Computed values

Crystal	Space group	Theory	Result
Li2CuO2	#12	r2SCAN shifted to the HSE06 gap	refractive index at long wavelengths 1.91; electronic permittivity 3.63; refractive index at 589 nm 1.97; birefringence at long wavelengths 0.321; birefringence at 589 nm 0.398; Abbe number 19
Zr2Pd2InSb	I-42d	r²SCAN	bulk over shear modulus 2.18; longitudinal sound speed 4.98 km/s; transverse sound speed 2.66 km/s; mean sound speed 2.97 km/s; Debye temperature 318 K; minimum lattice thermal conductivity 0.74 W/(m K)